As vacancy complexed with 2 H near the Al2O3/As-terminated In0.5Ga0.5As(001) heterointerface, 1.1 Å deep in In0.5Ga0.5As, interface 1, top As-terminated In0.5Ga0.5As(001)/Al2O3 interface; HISS (remark: one site in one model; shallow levels aren't counted); stable charge state across the In0.5Ga0.5As band gap 1 e